DFT results

Formula & System & Method & Remark & Result \\
\hline
β-silicon nitride & substitutional oxygen on the nitrogen site, charge -2, spin 1/2, on the N site with 3 Si at a mean 1.74 Å, about C1 symmetry, nucleus: Si with 4 N at 1.73 to 1.74 Å, 3.1 Å from the atom with the most spin & DFT-HSE06 & this charge is never the stable one; the isotropic part lacks core polarization & ²⁹Si isotropic hyperfine coupling constant -58.9 MHz; anisotropic ²⁹Si hyperfine constant b (A∥ = a + 2b) -3.06 MHz \\
amorphous indium-gallium oxide (1:2 In:Ga) & In atom (neighbours O at 2.10, 2.12, 2.13, 2.16, 2.23 and 2.42 Å; nearest metal In at 3.08 Å; 6.12 Å from the defect) at an O vacancy (charge +1; the missing O was bonded to 1 In and 2 Ga; nearest metals Ga at 1.7 Å, In at 1.9 Å, Ga at 2.3 Å, In at 2.7 Å and Ga at 3.5 Å) & DFT-r2SCAN & not checked against measurements; a learned potential made the glass; this method's Ga and In couplings were 30 to 70% too small in two measured radicals; the isotropic part lacks core polarization; this form is never the stable one in HSE06 & ¹¹⁵In isotropic hyperfine coupling constant 87.5 MHz; principal hyperfine parameter A$_{ii}$ of ¹¹⁵In (smallest in magnitude) 86.1 MHz; ¹¹⁵In hyperfine interaction along the principal axis of second-strongest coupling 86.1 MHz; strongest principal hyperfine coupling to the indium-115 nucleus 90.2 MHz \\